Calculated properties

ωB97M-V//ωB97X-D3(BJ) gives gaseous CuCp(C2H4) (name: (cyclopentadienyl)(ethylene)copper) (remark: not checked against measurements; the ion is at best metastable; a dipole-bound anion wouldn't show in this basis) an AEA with rearrangement upon electron attachment of -0.20 eV.

r²SCAN ΔSCF gives Mg on Al's site next to a vacancy of O in alpha-Al2O3 in R-3c (charge +1, atom: O with 3 Al at 1.80 to 1.95 Å and 1 Mg at 1.91 Å, 1.9 Å from the defect) (remark: such values missed their lab check) an O 1s core-level shift relative to the perfect crystal of -0.17 eV, an initial-state component of the oxygen 1s XPS chemical shift, referenced to the defect-free host of -0.25 eV and a final-state contribution to the O 1s core-level shift relative to the perfect crystal of 0.08 eV.

rev-vdW-DF2//r²SCAN+rVV10 predicts that the reaction Zr(NMe2)4 → Zr(NMe2)3* + NMe2* (Zr(NMe2)4 = tetrakis(dimethylamido)zirconium) at a full inhibitor layer of acetic acid (bound by AcOH → C2H3O2* + ½ H2; 7.4 per nm²), less one molecule per cell, on bare W(110) surface (1.48 nm² cell) (remark: not checked against measurements; the inhibitors move aside, over an unknown barrier) has a ΔE_rxn (separated reactants → adsorbed products) of 1.40 eV.

HSE06 on r²SCAN geometries predicts that a Zn atom (neighbours O at 1.90, 1.93, 2.00 and 2.09 Å; nearest metal Ga at 2.85 Å; 5.06 Å from the defect) at an O vacancy (charge +1; the missing O was bonded to 2 Ga and 1 Zn; nearest metals Ga at 1.7 Å, Ga at 2.5 Å, Zn at 2.8 Å, Ga at 3.4 Å and Ga at 3.6 Å) in amorphous ternary oxide containing gallium and zinc in a mole ratio of 5 to 1 (remark: not checked against measurements; a learned potential made the glass; it may ionize in a larger cell; the isotropic part lacks core polarization; this form is never the stable one in HSE06) has an isotropic HFCC of ⁶⁷Zn of 21.8 MHz, a smallest-magnitude principal value of the ⁶⁷Zn hyperfine tensor of 21.2 MHz, a principal ⁶⁷Zn HFCC (middle in magnitude) of 21.4 MHz and a principal ⁶⁷Zn hyperfine coupling constant of largest magnitude of 22.7 MHz.

rev-vdW-DF2 predicts that Ta(NH)F2* decomposition to TaF2* and NH* over the N-terminated (10-11) facet of epsilon-TaN (remark: this method missed its lab check; the saddle has no imaginary mode on a rigid slab) has an Ea from the adsorbed reactant of 0.68 eV.

DD-PBE0 on HSE06 geometries predicts that a carbon interstitial defect (C(i)) in monoclinic gallium oxide (charge +3, spin 1/2, about Cs symmetry, nucleus: Ga with 4 O at 1.79 to 1.96 Å, 2.68 Å from the atom with the most spin) (remark: this charge is never the stable one; the isotropic part lacks core polarization) has a Fermi contact term for ⁶⁹Ga of 143 MHz and an anisotropic part (A∥ − a_iso)/2 of the ⁶⁹Ga hyperfine interaction of 7.11 MHz.

LC-ωPBE-D3(BJ)/SMD//B3LYP-D4 predicts that the aqueous cleavage of the Si-O bond of Si(OH)3-OH by OH⁻ (3 further explicit waters, etchant at 1 mol/L, associative path) (remark: this method missed its lab check) has a largest free energy barrier at 25 °C measured from the reactants or any preceding minimum of 49.8 kJ mol⁻¹ and a log10(k_Eyring/s⁻¹) per bond at 25 °C with 1 mol/L etchant of 4.1.

scalar-relativistic LDA predicts that a pair of neutral He and Al atoms in vacuum (lowest electronic state found, classical scattering by the repulsive part of the potential, by centre-of-mass energy) (remark: not checked against measurements) has a σm at 100 eV of 1.10 Å², a σm at 300 eV of 0.447 Å², a σm at 1000 eV of 0.133 Å² and a σm at 3000 eV of 0.0380 Å².

CCSD(T)-corrected RPA+rSE//r²SCAN+rVV10 predicts that SiCl4/α-quartz SiO2(0001) (9.7 F nm⁻²) (coverage 0.70 per nm², intact) (remark: not checked against measurements) has an adsorption energy (negative if bound) of -0.23 eV.

r2SCAN gives cleavage through a sheet of interstitial H in the (111) plane of copper in Fm-3m (4.52 H per nm² or 1 per 4 primitive cells of the plane, neutral cell, cut between atomic planes 2.06 Å apart) (remark: not checked against measurements) a rigid ΔW_sep per H atom (doped minus pure crystal) of -0.68 eV, a peak tensile stress in unrelaxed cleavage of 19.7 GPa and a relative change in maximum cleavage stress compared with the pristine crystal of -11.6 %.

LAK on r²SCAN geometries predicts that an O atom (bonded to 2 In and 2 Zn at 2.01 to 2.26 Å) in amorphous In-Zn oxide (In:Zn = 2:1) (defect-free, quenched sample 2) (remark: such values missed their lab check; a learned potential made the glass; the sign means little, as η is near 1) has a ¹⁷O C_Q of -2.39 MHz.

r²SCAN ΔSCF predicts that a metal with a share of the trapped electrons at an O vacancy holding one H (charge -1; with two electrons trapped on metals) in a-InGaZnO (In:Ga:Zn = 4:1:1) (remark: not checked against measurements; a learned potential made the glass; without the cell's charged background, about 0.2 eV higher per unit of positive charge; most sites may ionize in a larger cell; some sites aren't minima in HSE06; some sites include a lasting rearrangement of the glass; most sites are probably less stable than at charge +1) has an average In 3d chemical shift at 13 indium sites from the mean indium binding energy in the defect-free film of -0.32 eV, a lowest In 3d binding energy shift among 13 In sites with respect to the In average in the defect-free film of -0.79 eV, a highest indium 3d binding-energy shift among the 13 sites occupied by indium, with that element's mean in the defect-free film taken as zero of 0.05 eV, a mean shift in In 3d core-electron binding energy (ΔCEBE) across the 3 sites whose first coordination shell is 3 O, measured from the In average in the defect-free film of -0.22 eV, a mean shift in In 3d core-electron binding energy (ΔCEBE) across the 6 sites whose first coordination shell is 4 O, measured from the In average in the defect-free film of -0.43 eV and a mean shift in In 3d core-electron binding energy (ΔCEBE) across the 3 sites whose first coordination shell is 5 O, measured from the In average in the defect-free film of -0.19 eV.

r²SCAN+rVV10 predicts that tetragonal (P42/nmc) HfO2 with Nd on 18.8% of the cation sites and compensating vacancies on 4.69% of the O sites (stress-free, one quasi-random Hf26Nd6O61 cell) (remark: this method missed its lab check; the polar phase is strongly distorted; the tetragonal cell is distorted, and is tetragonal only on average; nearer to cubic than to tetragonal) has a ΔE relative to the polar Pca2_1 phase of -80.5 meV per formula unit.

r2SCAN gives an O atom (bonded to 4 In; 3.61 Å from the defect) at an O vacancy (charge +2; the missing O was bonded to 4 In; nearest metals In at 2.2 Å, In at 2.3 Å, In at 2.3 Å, In at 2.7 Å and In at 3.6 Å) in In2O3 in the amorphous phase (remark: not checked against measurements; a learned potential made the glass; includes a lasting rearrangement of the glass; without the cell's charged background, about 0.2 eV higher per unit of positive charge; with the core hole its sign may differ) an initial-state O 1s core-level binding energy shift relative to the O average in the defect-free film of 0.59 eV and an initial-state chemical shift of the O 1s XPS binding energy from the same atom's defect-free value of -0.07 eV.

r²SCAN ΔSCF on HSE06 geometries gives a Ge atom (bonded to 3 O at 1.74 to 1.76 Å and 1 Ge at 2.48 Å; 1.6 Å into the amorphous GeO2 from the interface) in a stack of GeO2 on (111)-oriented Ge (remark: atoms' shifts narrowly missed their lab check; one small model of the interface; includes this model's interface dipole) an EB − ⟨EB⟩ for Ge 2p (average taken inside the Ge layer) of 1.31 eV.

rev-vdW-DF2 gives the elementary step SiH3I* → SiH2I* + H* at the Co/Si-terminated (100) surface of CoSi (remark: this method missed its lab check; it probably has a faster way to split) an Ea from the adsorbed reactant of 0.30 eV and an apparent activation energy relative to the gas-phase reactant of -1.74 eV.